Simulation summary

- PdAuZn6 (#12): DFT-r2SCAN reflectivity (450 nm) 62 %, reflectivity (550 nm) 71 %, reflectivity (633 nm) 74 %, reflectivity (650 nm) 74 %
- CaPdGa (Pnma): DFT-r2SCAN reflectivity (450 nm) 51 %, reflectivity (550 nm) 57 %, reflectivity (633 nm) 65 %, reflectivity (650 nm) 66 %
- Ti4NiRh3 (#123): DFT-r2SCAN reflectivity (450 nm) 48 %, reflectivity (550 nm) 41 %, reflectivity (633 nm) 47 %, reflectivity (650 nm) 49 %
- Sr3Ir2In3 (#63): DFT-r2SCAN reflectivity (450 nm) 50 %, reflectivity (550 nm) 53 %, reflectivity (633 nm) 49 %, reflectivity (650 nm) 49 %